DFT (r2SCAN) run on monoclinic copper magnesium nickel oxide Cu2Mg3Ni2O8 (C2/m) finished: density ρ = 5.14 g/cc, energy above the convex hull of competing phases = 37 meV/atom, energy of cohesion = 4.73 eV/atom, density of states at the Fermi level = 0.15 per eV per atom